At the r2SCAN level, substitutional Sb on the Ru site (Sb_Ru) in ruthenium diboride (#59) (12.5% Sb-doped) shows a N(E) within ~0.4 eV of E_F of 0.297 states/eV per atom. At the BLYP level, substitutional Cu on the Ni site (Cu_Ni) in Ni1 Si1 Zr1 (#129) (on 1 of 8 sublattice sites) shows a N(E) within ~0.4 eV of E_F of 0.606 states/eV per atom. At the PBEsol level, substitutional Sb on the Co site (Sb_Co) in full-Heusler Co2FeAl (on 1 of 16 sublattice sites) shows a N(E) within ~0.4 eV of E_F of 0.626 states/eV per atom, a spin polarisation in the vicinity of the Fermi level of -37.34 %, a net spin magnetic moment per cell of 40.03 μ_B and a largest on-site spin moment of 2.773 μ_B. At the PBEsol level, In2MnMoO6 (R3) shows a N(E) within ~0.4 eV of E_F of 0.323 states/eV per atom, a spin polarisation in the vicinity of the Fermi level of 79.44 % and a largest on-site spin moment of 4.254 μ_B. At the HSE06 level, substitutional Hf on the Mn site (Hf_Mn) (next to 3 Al and 9 Mn) in γ2-Mn5Al8 (on 1 of 10 sublattice sites) shows a N(E) within ~0.4 eV of E_F of 0.415 states/eV per atom, a spin polarisation in the vicinity of the Fermi level of -26.12 %, a net spin magnetic moment per cell of 30.36 μ_B and a largest on-site spin moment of 3.874 μ_B. At the r2SCAN+rVV10 level, WRuCo2 (P4/mmm) shows a N(E) within ~0.4 eV of E_F of 0.743 states/eV per atom. At the PBEsol level, Ag11 Al20 Cd1 (#119) shows a N(E) within ~0.4 eV of E_F of 0.368 states/eV per atom. According to HSE06, Zr4BN3 (Pm-3m) has a N(E) within ~0.4 eV of E_F of 0.255 states/eV per atom. According to HSE06, spinel Mg2VO4 has a N(E) within ~0.4 eV of E_F of 0.000 states/eV per atom and a largest on-site spin moment of 0.817 μ_B. According to optB88-vdW, Al1 Pd3 (#127) has a N(E) within ~0.4 eV of E_F of 0.590 states/eV per atom. At the r2SCAN level, the neutral H interstitial (H_i) in Cl6 Cs1 Mn1 V1 (#149) (27-atom simulation cell) shows a N(E) within ~0.4 eV of E_F of 0.189 states/eV per atom, a spin polarisation in the vicinity of the Fermi level of 100 %, a net spin magnetic moment per cell of 22 μ_B and a largest on-site spin moment of 4.546 μ_B. At the HISS level, B1 scandium monosulfide shows a N(E) within ~0.4 eV of E_F of 0.435 states/eV per atom.